First-principles data

## reaction MoO2(acac)2(g) + 12/7 Al(CH3)3(g) → Mo(s) + 12/7 Al(acac)(CH3)2(g) + 2/7 Hacac(g) + 3/7 CHCCCH(g) + 2 H2O(g), Hacac: acetylacetone (enol), acac: acetylacetonate
ωB97M(2) with measured sublimation enthalpies results
remark: the same calculation in ωB97M-V missed its lab check
reaction enthalpy ΔH at T = 298 K: -1.13 eV

## reaction Rh(CH2CHCHCH2)Cp(g) + 18 HCOOH(g) → Rh(s) + 27 CO(g) + 29/2 H2(g) + 9 H2O(g)
ωB97M-V with measured sublimation enthalpies results
remark: this method missed its lab check
reaction enthalpy ΔH at T = 298 K: 15.55 eV